Computed values

C11H12N2S (space group P-1) | HSE06 | calculated minimum direct energy gap: 4.39 eV | calculated SOC-corrected band gap: 4.34 eV
CsCe2CuSeS3 (space group Cmcm) | HSE06 | calculated minimum direct energy gap: 2.11 eV
TlPuH2Cl8 (space group P-1) | HSE06 | calculated minimum direct energy gap: 1.77 eV
SrHgRuO5 (space group P63/m) | HSE06 | calculated minimum direct energy gap: 2.43 eV
TlGd(CO3)2 (space group C2/c) | HSE06 | calculated minimum direct energy gap: 5.99 eV | calculated SOC-corrected band gap: 5.58 eV
bismuth antimonate (space group Cmcm) | r2SCAN | calculated minimum direct energy gap: 3.02 eV | calculated SOC-corrected band gap: 2.37 eV
RbKUO4 (space group I4mm) | HSE06 | calculated minimum direct energy gap: 4.02 eV | calculated SOC-corrected band gap: 3.15 eV | calculated direct band gap with SOC: 3.62 eV
CaFeZn2H8 (space group P-3) | HSE06 | calculated minimum direct energy gap: 3.77 eV | calculated SOC-corrected band gap: 3.10 eV
KIrZnH6 (space group P312) | HSE06 | calculated minimum direct energy gap: 4.53 eV | calculated SOC-corrected band gap: 3.57 eV | calculated direct band gap with SOC: 4.07 eV
Sr6Ge2NF (space group Fm-3m) | HSE06 | calculated minimum direct energy gap: 0.37 eV | calculated SOC-corrected band gap: 0.32 eV | calculated direct band gap with SOC: 0.32 eV
YZn3As3 (space group Ama2) | HSE06 | calculated minimum direct energy gap: 1.52 eV | calculated SOC-corrected band gap: 0.73 eV
Na2In(CO3)(PO4) (space group P21/m) | HSE06 | calculated minimum direct energy gap: 4.91 eV | calculated SOC-corrected band gap: 4.92 eV
PrSm3S6 (space group P21/m) | HSE06 (remark: 4f levels left out) | calculated minimum direct energy gap: 1.78 eV
(H3O)2LiTiF6 (space group C2/m) | r2SCAN+U+rVV10 | calculated minimum direct energy gap: 2.24 eV
Ca2PuHfN4 (space group P2/m) | HSE06 | calculated minimum direct energy gap: 1.10 eV
C6H6ClNO2S (space group Cc) | HSE06 | calculated minimum direct energy gap: 5.01 eV | calculated SOC-corrected band gap: 5.01 eV
RbKFe2Se4 (space group C2) | HSE06 | calculated minimum direct energy gap: 2.24 eV
Ca3BiO3Cl3 (space group Pnma) | HSE06 | calculated minimum direct energy gap: 5.36 eV | calculated SOC-corrected band gap: 5.11 eV | calculated direct band gap with SOC: 5.13 eV
Zn2CoWO6 (space group R3) | HSE06 | calculated minimum direct energy gap: 3.36 eV | calculated SOC-corrected band gap: 3.27 eV
C15H12F2O2 (space group P-1) | HSE06 | calculated minimum direct energy gap: 4.06 eV | calculated SOC-corrected band gap: 4.06 eV
TbFe(CN)6·4H2O (space group Cmcm) | HSE06 (remark: 4f levels left out) | calculated minimum direct energy gap: 3.00 eV
Cs2KCmCl6 (space group Fm-3m) | HSE06 | calculated minimum direct energy gap: 6.11 eV | calculated SOC-corrected band gap: 5.58 eV
Li8Bi2PdO10 (space group C2/m) | HSE06 | calculated minimum direct energy gap: 2.65 eV | calculated SOC-corrected band gap: 2.56 eV | calculated direct band gap with SOC: 2.65 eV
Mg2Nb2MoO8 (space group C2/c) | HSE06 | calculated minimum direct energy gap: 1.41 eV
BaGaNpO6 (space group P312) | HSE06 | calculated minimum direct energy gap: 2.96 eV | calculated SOC-corrected band gap: 2.62 eV | calculated direct band gap with SOC: 2.67 eV
lutetium orthoniobate (space group P2/c) | HSE06 | calculated minimum direct energy gap: 5.22 eV | calculated SOC-corrected band gap: 4.94 eV
KLiP2O6 (space group C2/c) | HSE06 | calculated minimum direct energy gap: 7.31 eV | calculated SOC-corrected band gap: 7.31 eV
Sr2UZrO6 (space group P21/c) | HSE06 | calculated minimum direct energy gap: 2.82 eV
Cs2NaPuBr6 (space group Fm-3m) | r2SCAN+U | calculated minimum direct energy gap: 2.01 eV | calculated SOC-corrected band gap: 1.73 eV
Cs2Rb2ZnBi2 (space group R-3m) | r2SCAN+rVV10 | calculated minimum direct energy gap: 0.85 eV | calculated SOC-corrected band gap: 0.43 eV
LaUPu2O8 (space group Pmmm) | HSE06 | calculated minimum direct energy gap: 1.64 eV
Pb2(C2O4)Br2 (space group C2/m) | HSE06 | calculated minimum direct energy gap: 3.94 eV | calculated SOC-corrected band gap: 3.61 eV | calculated direct band gap with SOC: 3.65 eV